a-Al2O3/a-Si3N4 stack, model's only N atom bonded to four Si in the amorphous Si3N4 in a stack by PBEsol on HSE06 geometries (remark: atoms' shifts narrowly missed their lab check; one small model of the interface) => nitrogen 1s core-level binding-energy shift (initial state) from the average over the amorphous Si3N4 interior 1.18 eV